First-principles data

Crystal	Space group	Functional	E(VB) − E(VB−1) [eV]
monoclinic Cs2ZnPH	No. 11	r2SCAN+rVV10	0.00